We ran ωB97X-D3(BJ) on gaseous Fe(CO)5 (name: pentacarbonyliron) and found that its minimum center–ligand bond length r(Fe–C) is 1.805 Å, its maximum Fe–C distance (central atom to ligand) is 1.815 Å, its smallest C–Fe–C bond angle is 90 deg and its largest carbon–iron–carbon bond angle is 180 deg.
When gaseous Ru(dmpd)2⁺ (doublet, cation of: bis(2,4-dimethylpentadienyl)ruthenium) is calculated with ωB97X-D3(BJ), the Hirshfeld charge of the ruthenium atom is 0.48 e, the Hirshfeld charge on each 2,4-dimethylpentadienyl ligand is 0.26 e, the Hirshfeld spin population ρ_spin(Ru) is 0.77 and the Hirshfeld spin population on each 2,4-dimethylpentadienyl ligand is 0.11.